r2SCAN+rVV10 run on adsorbate-free NiO(100), etch step CH3F(g) → CH3 (on 1 Ni) + F (on 1 Ni) (CH3F breaking its C-F bond), A = 1.38 nm² per surface cell (remark: no Hubbard U) finished: net Bader charge on the reacting Ni atom at the saddle point = 1.39 e, net Bader charge on the reacting O atom at the saddle point = -1.22 e, net Bader charge on the reacting C atom at the saddle point = 0.00 e, net Bader charge on the reacting F atom at the saddle point = -0.66 e